DFT results

Compound; Case; Method; Remark; Infrared intensity (per cell, field normal to the surface) [km/mol]
OH-terminated α-cristobalite SiO₂(101) with 4.9 single Si-OH groups per nm²; "band of the O-H stretch of hydrogen-bonded OH bonded to Si (the lower in wavenumber of 2 such; one mode per cell) at the reacting site after the step Ru(chd)(CO)3 → Ru(chd)(CO)2* + CO (chd = 1,3-cyclohexadiene), 1.6 nm² cell"; rev-vdW-DF2; "not checked against measurements; the product may have lower forms"; 160